Within G0W0@ωB97X-D3(BJ)//ωB97X-D3(BJ), gaseous Te(NEtMe)2 (name: bis(ethylmethylamido)tellurium) is found to have a binding energy of occupied level 1 (counted from the highest, with levels of like energy grouped) of 7.8 eV.
gaseous CHFCl2 (name: dichlorofluoromethane) was studied in G0W0@ωB97X-D3(BJ)//ωB97X-D3(BJ), where its binding energy of occupied level 1 (counted from the highest, with levels of like energy grouped) equals 12.0 eV, its binding energy of occupied level 2 (counted from the highest, with levels of like energy grouped) equals 12.4 eV, its binding energy of occupied level 3 (counted from the highest, with levels of like energy grouped) equals 13.1 eV, its binding energy of occupied level 4 (counted from the highest, with levels of like energy grouped) equals 14.6 eV, its binding energy of occupied level 5 (counted from the highest, with levels of like energy grouped) equals 15.0 eV and its binding energy of occupied level 6 (counted from the highest, with levels of like energy grouped) equals 17.9 eV.
gaseous AlI2 (name: aluminium diiodide) was studied in G0W0@ωB97X-D3(BJ)//ωB97X-D3(BJ) (remark: not checked against measurements), where its binding energy of occupied level 1 (counted from the highest, with levels of like energy grouped) equals 8.3 eV, its binding energy of occupied level 2 (counted from the highest, with levels of like energy grouped) equals 9.9 eV, its binding energy of occupied level 3 (counted from the highest, with levels of like energy grouped) equals 10.1 eV, its binding energy of occupied level 4 (counted from the highest, with levels of like energy grouped) equals 10.5 eV, its binding energy of occupied level 5 (counted from the highest, with levels of like energy grouped) equals 10.8 eV and its binding energy of occupied level 6 (counted from the highest, with levels of like energy grouped) equals 11.2 eV.
Within G0W0@ωB97X-D3(BJ)//ωB97X-D3(BJ), gaseous Sn(OH) (name: hydroxotin) (remark: not checked against measurements) is found to have a binding energy of occupied level 1 (counted from the highest, with levels of like energy grouped) of 6.9 eV, a binding energy of occupied level 2 (counted from the highest, with levels of like energy grouped) of 10.6 eV, a binding energy of occupied level 3 (counted from the highest, with levels of like energy grouped) of 11.1 eV, a binding energy of occupied level 4 (counted from the highest, with levels of like energy grouped) of 11.4 eV, a binding energy of occupied level 5 (counted from the highest, with levels of like energy grouped) of 13.2 eV and a binding energy of occupied level 6 (counted from the highest, with levels of like energy grouped) of 13.8 eV.
gaseous Si(iPr)Cl2 (name: dichloro(isopropyl)silicon) was studied in G0W0@ωB97X-D3(BJ)//ωB97X-D3(BJ) (remark: not checked against measurements), where its binding energy of occupied level 1 (counted from the highest, with levels of like energy grouped) equals 8.5 eV, its binding energy of occupied level 2 (counted from the highest, with levels of like energy grouped) equals 11.0 eV, its binding energy of occupied level 3 (counted from the highest, with levels of like energy grouped) equals 11.4 eV, its binding energy of occupied level 4 (counted from the highest, with levels of like energy grouped) equals 11.8 eV, its binding energy of occupied level 5 (counted from the highest, with levels of like energy grouped) equals 12.2 eV and its binding energy of occupied level 6 (counted from the highest, with levels of like energy grouped) equals 12.5 eV.
Within G0W0@ωB97X-D3(BJ)//ωB97X-D3(BJ), gaseous Ta(O)H(OiPr)2 (name: hydridodiisopropoxooxotantalum) (remark: not checked against measurements) is found to have a binding energy of occupied level 1 (counted from the highest, with levels of like energy grouped) of 10.7 eV, a binding energy of occupied level 2 (counted from the highest, with levels of like energy grouped) of 10.8 eV, a binding energy of occupied level 3 (counted from the highest, with levels of like energy grouped) of 11.1 eV, a binding energy of occupied level 4 (counted from the highest, with levels of like energy grouped) of 11.1 eV, a binding energy of occupied level 5 (counted from the highest, with levels of like energy grouped) of 11.6 eV and a binding energy of occupied level 6 (counted from the highest, with levels of like energy grouped) of 11.8 eV.
Within G0W0@ωB97X-D3(BJ)//ωB97X-D3(BJ), gaseous AsH2(SH) (name: (sulfanyl)arsine) is found to have a binding energy of occupied level 1 (counted from the highest, with levels of like energy grouped) of 9.8 eV, a binding energy of occupied level 2 (counted from the highest, with levels of like energy grouped) of 10.1 eV, a binding energy of occupied level 3 (counted from the highest, with levels of like energy grouped) of 12.5 eV, a binding energy of occupied level 4 (counted from the highest, with levels of like energy grouped) of 13.5 eV, a binding energy of occupied level 5 (counted from the highest, with levels of like energy grouped) of 14.1 eV and a binding energy of occupied level 6 (counted from the highest, with levels of like energy grouped) of 19.9 eV.
Within G0W0@ωB97X-D3(BJ)//ωB97X-D3(BJ), gaseous IrO(OH) (name: hydroxooxoiridium) (remark: not checked against measurements) is found to have a binding energy of occupied level 1 (counted from the highest, with levels of like energy grouped) of 9.5 eV, a binding energy of occupied level 2 (counted from the highest, with levels of like energy grouped) of 10.3 eV, a binding energy of occupied level 3 (counted from the highest, with levels of like energy grouped) of 13.3 eV, a binding energy of occupied level 4 (counted from the highest, with levels of like energy grouped) of 14.6 eV, a binding energy of occupied level 5 (counted from the highest, with levels of like energy grouped) of 15.3 eV and a binding energy of occupied level 6 (counted from the highest, with levels of like energy grouped) of 20.1 eV.
gaseous NS (name: nitrogen monosulfide) was studied in G0W0@ωB97X-D3(BJ)//ωB97X-D3(BJ) (remark: not checked against measurements), where its binding energy of occupied level 1 (counted from the highest, with levels of like energy grouped) equals 9.1 eV, its binding energy of occupied level 2 (counted from the highest, with levels of like energy grouped) equals 13.0 eV, its binding energy of occupied level 3 (counted from the highest, with levels of like energy grouped) equals 13.4 eV, its binding energy of occupied level 4 (counted from the highest, with levels of like energy grouped) equals 13.9 eV, its binding energy of occupied level 5 (counted from the highest, with levels of like energy grouped) equals 14.0 eV and its binding energy of occupied level 6 (counted from the highest, with levels of like energy grouped) equals 14.5 eV.